First-principles data

[DFT-HSE06] CsNa2TaSe4 (space group I-42m): atomic volume = 33.7 A^3/atom
[DFT-PBEsol] Pd4Au3 (space group C2/m): atomic volume = 15.5 A^3/atom